{"formula": "Sn3S2Te", "sg": "P-3m1", "case": "on the lattice of Pb3S2Te", "xc": "DFT-PBEsol", "N(E) within ~0.2 eV of E_F [states/eV per atom]": 0.015}
{"formula": "Zr4Si3Ge", "sg": "P2/m", "xc": "DFT-PBE", "N(E) within ~0.2 eV of E_F [states/eV per atom]": 0.419}
{"formula": "NbAs2 (niobium diarsenide)", "sg": "C2/m", "xc": "DFT (LDA)", "remark": "doubtful", "N(E) within ~0.2 eV of E_F [states/eV per atom]": 0.100}
{"formula": "Ti2SiGe", "sg": "Pmmm", "case": "+1.5% [010]/[001] shear strain", "xc": "DFT-r2SCAN", "N(E) within ~0.2 eV of E_F [states/eV per atom]": 0.533, "strain energy [meV atom⁻¹]": -0.218, "shearing stress [GPa]": -0.271}